Computed values

Formula	Space group	System	measured	Method	Magnetic moment per atom [Bohr magnetons per atom]
Fe₂GaO₄	Imma	(100)-plane biaxial strain: -1%	unstrained Fe2GaO4 (spinel, Fd-3m): saturation moment per atom 0.667 μB (slowly cooled)	WC	0.07
Al₄CoMnNi₄	P4mm	(001)-plane biaxial strain: +3%	-	LDA	0.45
Al₂GeNi₉	P3̄m1	-	-	r²SCAN	0.18
AsPRb₂V	Immm	at p = 1.5 GPa	-	LDA	0.41